Computed values

Formula & Space group & Functional & ΔE(VB1–VB2) [eV] \\
\hline
RbNdSeS & R3m & r2SCAN+rVV10 & 0.00 \\
CaPtV2O8 & P-3m1 & r2SCAN meta-GGA & 0.30 \\